Computed values

Mg3N2 (Ia-3), wavelength: 589 | HSE06 with independent particles | absorption coefficient at 589 nm on HSE06's bands 0 per μm | electronic permittivity by independent particles on HSE06's bands 4.40 | Abbe number on HSE06's bands 11.2
B17Ga3N18 (No. 38), wavelength: 589 | HSE06 with independent particles | absorption coefficient at 589 nm on HSE06's bands 0 per μm | electronic permittivity by independent particles on HSE06's bands 2.70 | Abbe number on HSE06's bands 19.1
ScGaO3 (P63cm), wavelength: 589 | HSE06 with independent particles | absorption coefficient at 589 nm on HSE06's bands 0 per μm | electronic permittivity by independent particles on HSE06's bands 3.65 | Abbe number on HSE06's bands 43.8